ZnMn3Te4 in P-43m by r²SCAN+rVV10 -> shear modulus μ 14 GPa, E-modulus 38 GPa
PdCu2 in I4/mmm by r2SCAN -> shear modulus μ 44 GPa, E-modulus 123 GPa
Ti6ON2 in Pnnm by r²SCAN+rVV10 -> shear modulus μ 119 GPa, E-modulus 301 GPa
Sr2Pb2CuFeO6 in Pmc2_1, #26 by r²SCAN+U -> shear modulus μ 33 GPa, E-modulus 86 GPa
CuFe2V3O12 in P-1, #2 by r²SCAN+U -> shear modulus μ 34 GPa, E-modulus 88 GPa
Ag2Se in P212121 by r²SCAN+rVV10 -> shear modulus μ 15 GPa, E-modulus 42 GPa
V4C3H in R-3m by r2SCAN -> shear modulus μ 181 GPa, E-modulus 445 GPa
MnP-type palladium monosilicide in Pnma, #62 by r2SCAN -> shear modulus μ 67 GPa, E-modulus 178 GPa